Computed values

At the r²SCAN level, LiEuAs in Pnma, No. 62 shows a mean Bader effective charge QB of Li of 0.85 e, a mean Bader effective charge QB of Eu of 1.27 e and a mean Bader effective charge QB of As of -2.12 e.
According to r²SCAN+rVV10, C4H6HgN8S2 in P21/c has a mean Bader effective charge QB of Hg of 0.73 e, a mean Bader effective charge QB of C of 0.58 e, a mean Bader effective charge QB of N of -0.44 e, a mean Bader effective charge QB of H of 0.09 e and a mean Bader effective charge QB of S of -0.03 e.
According to r²SCAN, LaPt2Cu in R-3m, No. 166 has a mean Bader effective charge QB of La of 1.68 e, a mean Bader effective charge QB of Pt of -0.93 e and a mean Bader effective charge QB of Cu of 0.17 e.
At the r²SCAN+U level, goethite (FeO(OH)) shows a mean Bader effective charge QB of Fe of 1.94 e, a mean Bader effective charge QB of O of -1.28 e and a mean Bader effective charge QB of H of 0.62 e.